LiH2OBr (Cmcm, No. 63), neutral V_Li defect (2-fold site), 40-atom supercell, elemental reference states by GGA-PBEsol -> formation energy 4.7 eV
Ta3Nb2C5 (C2/m), neutral Ta vacancy (site 2 of 2), 30-atom cell, from the pure elements by rev-vdW-DF2 (remark: doubtful: it includes the strain energy of another functional's geometry) -> formation energy 4.4 eV
Al13Os4 (P-1, No. 2), neutral V_Al defect (site 4 of 7), 34-atom cell, Os-rich growth conditions by AM05 (remark: doubtful: it includes the strain energy of another functional's geometry) -> formation energy 1.2 eV
hexagonal ReB2 (P63/mmc), neutral H interstitial, 24-atom cell, Re-rich by MACE-MPA-0 (machine-learned potential) -> formation energy 0.8 eV
Ga3P2As (Imm2), neutral Ga vacancy (next to 1 As and 3 P), 30-atom cell, from the pure elements by MACE-MPA-0 (machine-learned potential) -> formation energy 2.7 eV
Mg3Zn2O5 (C2/m, No. 12), neutral V_O defect (next to 2 Mg and 4 Zn), 30-atom supercell, elemental reference states by GGA-PBE -> formation energy 4.7 eV
PdAu3 (I4/mmm, No. 139), neutral V_Pd defect, 32-atom cell, Au-rich growth conditions by SevenNet-l3i5 (machine-learned potential) -> formation energy 0.5 eV
TiMo3N4 (P-6m2), neutral Ti vacancy, under +1.5% of biaxial strain in the (0001) plane, 32-atom cell, from the pure elements by MACE-MPA-0 (machine-learned potential) -> formation energy 3.0 eV
InGaTe2 (P4/mmm, No. 123), neutral V_In defect, 32-atom supercell, elemental reference states by GGA-PBEsol (remark: doubtful: it includes the strain energy of another functional's geometry) -> formation energy 0.8 eV
Mo4S3Se5 (P3m1, No. 156), neutral S_i defect, 36-atom supercell, elemental reference states by r²SCAN+D3(BJ) -> formation energy 1.4 eV
SrPd2AsP (I4mm), neutral As-on-P antisite, 25-atom cell, from the pure elements by PET-MAD-S 1.6 (machine-learned potential) -> formation energy 0.1 eV
B20 MnSi, neutral V_Mn defect, 32-atom cell, Mn-rich growth conditions by GGA-PBEsol -> formation energy 1.9 eV
GaInSb2 (P3m1, No. 156), neutral In_Ga defect, 36-atom supercell, elemental reference states by GGA-PBE (remark: doubtful: it includes the strain energy of another functional's geometry) -> formation energy 0.3 eV
PdNi (P-6m2, No. 187), neutral V_Pd defect, 36-atom cell, Ni-rich growth conditions by SevenNet-l3i5 (machine-learned potential) -> formation energy 1.5 eV
NbWMo2Se8 (P-6m2, No. 187), neutral W_Mo defect, 36-atom supercell, elemental reference states by r²SCAN+rVV10 -> formation energy 0.4 eV
CaGe2O5 (P-1), neutral O vacancy (site 5 of 5), 32-atom cell, from the pure elements by MACE-MPA-0 (machine-learned potential) (remark: doubtful) -> formation energy 3.9 eV
SnSi2Ge3 (Cm), neutral Ge vacancy (site 4 of 4), 36-atom cell, from the pure elements by LDA (remark: doubtful: it includes the strain energy of another functional's geometry) -> formation energy 3.4 eV
TiPtSi2 (Pm, No. 6), neutral Pt_Ti defect (site 2 of 4), 32-atom supercell, elemental reference states by PET-OMat-S (machine-learned potential) -> formation energy -0.6 eV
Ge5Si (R3, No. 146), neutral V_Si defect (site 1 of 2), 24-atom cell, Ge-rich growth conditions by MACE-MPA-0 (machine-learned potential) -> formation energy 2.1 eV
PdNiSi2 (Pmn2_1, No. 31), neutral V_Si defect (site 2 of 2), 32-atom supercell, elemental reference states by MACE-MPA-0 (machine-learned potential) -> formation energy 1.4 eV
TaMo2CuAl7 (Cm, No. 8), neutral V_Mo defect (next to 9 Al and 3 Cu), 33-atom supercell, elemental reference states by PW91 (remark: doubtful: it includes the strain energy of another functional's geometry) -> formation energy 0.6 eV
PbSnO2 (P4mm, No. 99), neutral V_Pb defect, 32-atom supercell, elemental reference states by rev-vdW-DF2 -> formation energy 3.2 eV
PdTe2 (Pa-3), neutral Pd vacancy, 24-atom cell, Te-rich by r²SCAN (remark: doubtful: it includes the strain energy of another functional's geometry) -> formation energy 0.0 eV
Si7Ge (P-43m, No. 215), neutral V_Si defect (next to 4 Si), 32-atom cell, Si-rich growth conditions by GGA-PBE -> formation energy 3.5 eV
Bi2Sb2SeTe5 (Cm, No. 8), neutral V_Bi defect (site 1 of 2), 30-atom supercell, elemental reference states by PBE+D3(BJ) -> formation energy 2.5 eV
MnGa4 (Im-3m, No. 229), neutral Ga_Mn defect, 30-atom cell, Mn-rich growth conditions by GGA-PBE (remark: doubtful: it includes the strain energy of another functional's geometry) -> formation energy 4.2 eV
BiSc3Se2Te3S, neutral V_Sc defect (next to 3 Se and 3 Te) in a sheet, 20-atom supercell, elemental reference states by LDA (remark: doubtful: it includes the strain energy of another functional's geometry) -> formation energy 4.5 eV
TaNiSi (F-43m, No. 216), neutral Si_Ni defect, 24-atom supercell, elemental reference states by MACE-MPA-0 (machine-learned potential) -> formation energy 3.0 eV
In2Ga4As5Sb (P3m1, No. 156), neutral V_As defect (site 1 of 5), 36-atom supercell, elemental reference states by GGA-PBEsol (remark: doubtful) -> formation energy 3.1 eV
ScInN2 (R-3m, No. 166), neutral V_N defect (next to 6 In), 32-atom supercell, elemental reference states by WC (remark: doubtful: it includes the strain energy of another functional's geometry) -> formation energy 1.9 eV
InGaSSe (P3m1), neutral In vacancy (next to 1 In and 3 S), 48-atom cell, from the pure elements by PBE+D3(BJ) -> formation energy 2.5 eV
Na2Sr2CS (P-6), neutral Na vacancy (6-fold site), 36-atom cell, from the pure elements by PET-OMat-S+D3(BJ) (machine-learned potential) -> formation energy 0.4 eV